| Crystal | Space group | System | Theory | Remark | Result |
|---|---|---|---|---|---|
| CaY₃Bi₄ | #13 | (010)-oriented surface, 8.8 Å thick layer | DFT-r2SCAN | - | WF 4.30 eV |
| ordered Cs₀.₅Li₀.₅Cl | #129 | (001)-oriented surface, 9.4 Å thick layer | HISS | - | calculated E_g (direct) 6.789 eV |
| Ca₂SnS₃O | #26 | - | DFT-r2SCAN | - | hole eff. mass (directional harmonic avg.) 0.775 m_0 |
| ordered Ge₀.₇₅Si₀.₂₅C | #8 | (010)-oriented surface, 6.5 Å thick layer | DFT-r2SCAN | - | calculated band-gap energy 0.00 eV |
| InGaSb2 | C222 | neutral Ga vacancy (site 2 of 2), 36-atom cell | DFT-PBEsol | - | near-Fermi-level density of states (DOS, window half-width ≈ 0.4 eV) 0.428 states/eV per atom |
| Hf3N2O3 | Cmc21 | P substituting for N (3-fold site), 1 in 8 | DFT-r2SCAN | doubtful | substitution energy 2.80 eV |
| diiron carbide | #57 | (010)-oriented surface, 4.9 Å thick layer | DFT-HSE06 | - | calculated band-gap energy 0.00 eV |
| CaNi₂Ga₂ | #129 | - | WC | - | calculated band-gap energy 0.00 eV |